Al₅As₂P₃ in R3m, -1.5% biaxial strain in the (0001) plane / DD-r2SCANH / calculated band gap 2.10 eV
AuAg₂ in C2/m, -1.5% biaxial strain in the (001) plane / r²SCAN / calculated band gap 0.00 eV
AgCr4NiSe8 in F-43m / HSE12 (remark: doubtful) / calculated band gap 0.00 eV
CdAg₂ZrS₄ in I-4, on the lattice of CdAg2TiS4 / WC / calculated band gap 1.50 eV
NbWSe₃Te in P3m1 / LDA / calculated band gap 0.00 eV
Mg₃Hg₂Se₅ in R3m, on the lattice of Cd3Hg2Se5 / GW (G₀W₀@r2SCAN) / calculated band gap 1.21 eV
ZrIn₃ in I4/mmm, +1.2% biaxial strain in the (001) plane / HSEsol / calculated band gap 0.00 eV
WRu₂Cu in Cmcm / TM / calculated band gap 0.00 eV
RuCu₂ in I4/mmm / LDA+SOC / calculated band gap 0.00 eV
Ga₃ScO₆ in R-3 / DSH / calculated band gap 5.59 eV
SrBaO₄ in C2/m / DD-RSH-CAM / calculated band gap 6.11 eV
ScGaAl₂N₄ in P3m1, at 1.5 GPa / MS2 / calculated band gap 3.15 eV
CrRh₂Sn in I4/mmm, +1% uniaxial strain along [110] / PBEsol / calculated band gap 0.00 eV
ZnIn₄P₄S in R3m / HSE06 / calculated band gap 1.36 eV
Y2S3 in P-3m1 / DSH / calculated band gap 3.02 eV [experiment: Y2S3 (monoclinic, P21/m): band gap 2.58 eV]
InGaSSe in Cm, -1.5% biaxial strain in the (001) plane / MN15 / calculated band gap 3.45 eV
MoCu in P4/mmm / HSE06 / calculated band gap 0.00 eV
RhSn in P63/mmc / HISS / calculated band gap 0.00 eV
HgSnSe in Cmme, +2% biaxial strain in the (001) plane, other dimensions held / HISS+SOC / calculated band gap 0.00 eV
NaLi2GaI4 in I4/mmm / HLE16 / calculated band gap 2.79 eV
Sn₂HfSiO₈ in Cmm2 / HSE06 / calculated band gap 3.89 eV
RbPbIrH₆ in F-43m / HSE06 / calculated band gap 3.14 eV
TaNb₃BC₃ in Cm / HSE06 / calculated band gap 0.00 eV
SrTe2 in C2/c / HSE12 / calculated band gap 0.97 eV
Fe8B3C in P422 / r²SCAN / calculated band gap 0.00 eV
PrPt₅ in Cmmm / PBEsol / calculated band gap 0.00 eV
V₂TaSn in Cmcm / rev-vdW-DF2 / calculated band gap 0.00 eV
Sr2CaSe3 in P-3m1 / WC / calculated band gap 2.06 eV
W2AlNi in Pmm2, on the lattice of W2IrNi / HSE06 / calculated band gap 0.00 eV
Y2ZnAl in Amm2 / vdW-DF3-opt1 / calculated band gap 0.00 eV
RbMgAsCl₆ in P312 / LDA / calculated band gap 3.50 eV
CsKBrI in R3m, -1% uniaxial strain along [0001] / r²SCAN / calculated band gap 4.42 eV